LiScMo2O8 (P-3m1) by r²SCAN => cell volume per atom 14 Å³ per atom
Rh3Sn intermetallic (No. 221) by anisotropic Eliashberg theory in PBEsol => superconducting critical temperature Tc (anisotropic Migdal–Eliashberg) 2.4 K
ZrGa2 (Cmmm) by PBEsol => intrinsic (phonon-limited) resistivity along the easy transport direction at room temperature 16.26 μΩ cm, electrical resistivity anisotropy ratio (max/min) 1.78, Ziman resistivity ρe-ph at T = 77 K 3.03 μΩ cm, phonon-limited temperature coefficient of resistivity α (300 K) 0.363 % per K, electron mean free time in the Drude model at room temperature 14.6 fs, Drude plasma frequency ωp from PBEsol 4.12 eV
Fe2PdGe (P4/mmm) by r²SCAN => heat of formation -0.1 eV per atom
sodium barium rhodium arsenide (NaBaRh4As4) (No. 65) by r2SCAN+rVV10 => cell volume per atom 20 Å³ per atom
LaMo6Se8 (R-3) by r2SCAN+rVV10 => density 7.13 g/cc, E_hull (compound itself excluded from the hull) -12 meV/atom, crystal binding energy relative to isolated atoms 5.02 eV per atom, electronic DOS g(EF) 0.60 per eV per atom
Pd2Bi2Sb (R3m) by PBEsol with the coupling to phonons => Sommerfeld constant γ 7.95 mJ/(mol K²)
lithium thallium dysprosium oxide (Li2TlDyO4) (No. 119) by r²SCAN => cell volume per atom 12 Å³ per atom
RbSnBi intermetallic (No. 187) by r2SCAN+rVV10 => heat of formation -0.3 eV per atom
indium aluminum nitride (InAl2N3) (No. 36) by r2SCAN+rVV10 => heat of formation -1.2 eV per atom
LuCd2 intermetallic (No. 191) by r2SCAN+rVV10 => heat of formation -0.3 eV per atom
NbSeS (No. 8) by r²SCAN => heat of formation -1.1 eV per atom
XeCl2 (No. 72) by r²SCAN => magnetization M 0.0 Bohr magnetons per atom
cesium tin oxide (Cs2SnO3) (No. 63) by r²SCAN => heat of formation -1.8 eV per atom
sodium copper selenide (NaCu2Se2) (No. 84) by r2SCAN+rVV10 => heat of formation -0.5 eV per atom
LiSrInN2 (P2/m) by r2SCAN, averaged at 300 K => ⟨mh*⟩ 0.76 m_e